DFT results

Q: What does r²SCAN+D3(BJ)-ATM give for rhombohedral Ti<sub>2</sub>GaO (R3m)?
A: The ΔE<sub>f</sub> is -1.6 eV/atom.

Q: What does BLYP give for Y2In2Se (R-3m) (remark: doubtful: it includes the strain energy of another functional's geometry)?
A: The ΔE<sub>f</sub> is -0.9 eV/atom.

Task: estimate the vdW-DF result for trigonal NbSi<sub>2</sub>C<sub>3</sub> (P3m1).
Answer: electronic DOS in a window of about ±0.2 eV centered on the Fermi energy 0.506 states/eV per atom

Q: What does HSE06 give for tetragonal ordered CdSe<sub>0.5</sub>Te<sub>0.5</sub> (P-4m2) (-2.25% uniaxial strain along [001], other dimensions held)?
A: The calculated E<sub>g</sub>^dir is 1.399 eV, the strain energy is 3.289 meV per atom and the stress along the uniaxial loading direction (positive for tension) is -1.305 GPa.

Task: estimate the r²SCAN+D3(BJ) result for tetragonal AgAuAl<sub>2</sub>Se<sub>4</sub> (I-4) (on the lattice of AgAuGa2Se4).
Answer: calculated energy band gap 1.2 eV

Q: What does r2SCAN give for monoclinic AgInGeTe<sub>2</sub>S<sub>2</sub> (C2)?
A: The ΔE<sub>f</sub> is -0.4 eV/atom.

Task: estimate the SevenNet-0 (machine-learned potential) result for monoclinic Zr<sub>2</sub>V<sub>2</sub>CN (P2/m).
Answer: ΔE<sub>f</sub> -0.8 eV/atom

Q: What does PBEsol give for tetragonal BeAl<sub>2</sub>Te<sub>4</sub> (I-4)?
A: The hole effective mass (harmonic mean over directions) is 0.298 m0, the VRH shear modulus G is 24.29 GPa, the modulus of elasticity (Hill average) is 60.16 GPa, the c<sub>11</sub> is 60.32 GPa, the c<sub>12</sub> is 30.36 GPa and the c<sub>13</sub> is 26.37 GPa.

Task: estimate the LDA result for tetragonal ordered Ba<sub>0.5</sub>Ca<sub>0.5</sub>F<sub>2</sub> (I4<sub>1</sub>/amd).
Answer: ΔE<sub>f</sub> -4.4 eV/atom

Q: What does PBEsol give for trigonal Ni<sub>2</sub>Cu<sub>2</sub>Ge (P-3m1)?
A: The softest optical mode frequency at q = 0 (negative if unstable) is 97.85 1/cm.

Task: estimate the optB88-vdW result for ZnBiAsSe (R3m) (on the lattice of ZnInAsSe).
Answer: softest optical mode frequency at q = 0 (negative if unstable) 47.11 1/cm

Q: What does vdW-DF give for TiOsIrAl (F-43m)?
A: The volume is 15 Å³/atom.